The point defect Si_B in SrLiBO₃ [P2₁/c, monoclinic] (1 in every 4 substituted) was studied in SevenNet-0 (machine-learned potential), where its ΔE_sub equals 1.65 eV.
Within HSE06, the point defect Pb_In (site 1 of 2) in In₃Sr₉O₂ [P-3, trigonal] (1 in every 9 substituted) is found to have a ΔE_sub of -0.91 eV.
The point defect F_O (site 2 of 4) in JBW zeolite SiO₂ (1 in every 24 substituted) was studied in SevenNet-l3i5 (machine-learned potential) (remark: doubtful: the cell's symmetry or starting geometry may have kept it from a lower structure), where its ΔE_sub equals 1.86 eV.
Within WC, the point defect W_Cd in In₂CdO₄ [I4₁/amd, tetragonal] (1 in every 4 substituted) (remark: doubtful: it includes the strain energy of another functional's geometry) is found to have a ΔE_sub of 2.60 eV.
Zn substituting for Cd (next to 1 S and 3 Se) in MgCd5S2Se4 [R3] (1 in 10) was studied in HSE06 (remark: doubtful: it includes the strain energy of another functional's geometry), where its ΔE_sub equals -0.21 eV.
Within LDA, the point defect S_Te in Al₃AgAs₂Te₂ [P-4m2, tetragonal] (1 in every 8 substituted) (remark: doubtful: it includes the strain energy of another functional's geometry) is found to have a ΔE_sub of -1.04 eV.
Within LDA, the point defect Br_Te in ZnAg₂GeTe₄ [I-42m, tetragonal] (1 in every 16 substituted) (remark: doubtful: it includes the strain energy of another functional's geometry) is found to have a ΔE_sub of -0.80 eV.
Within r²SCAN+SOC, the point defect Pd_Cu (next to 6 Hf and 3 Zn) in ZnCuHf [P31m, trigonal] (1 in every 9 substituted) is found to have a ΔE_sub of -0.88 eV.
The point defect Zn_Ga in SnGaCo [F-43m, cubic] (1 in every 8 substituted) was studied in LDA (remark: doubtful: it includes the strain energy of another functional's geometry), where its ΔE_sub equals 0.42 eV.
In substituting for Mg in MgZr3Ti2 [P4/mmm] (1 in 4) was studied in r²SCAN, where its ΔE_sub equals -0.87 eV.
The point defect In_Zn (site 2 of 2) in Zn₂HgTe₃ [Cc, monoclinic] (1 in every 12 substituted) was studied in r²SCAN, where its ΔE_sub equals 1.12 eV.
Within r²SCAN, Sn substituting for As (site 2 of 2) in In4As3Sb [I-42m] (1 in 12) is found to have a ΔE_sub of 1.39 eV.